Calculated properties

Crystal & Space group & Case & Method & γ_surf [J/m^2] \\
\hline
orthorhombic Sr₃Mg₇Ga₄ & Immm & (123) facet & r²SCAN & 0.72 \\